Calculated properties

compound; symmetry; method; B_0 [GPa]
Rb4SnO4; P-1; r2SCAN meta-GGA; 34